DFT results

Crystal & Space group & System & Functional & Surface energy per unit area [J m-2] \\
\hline
(120) orthorhombic Ca$_{6}$NiCu$_{5}$As$_{6}$ surface & Amm2 & non-spin-polarized & DFT-r2SCAN & 0.89 \\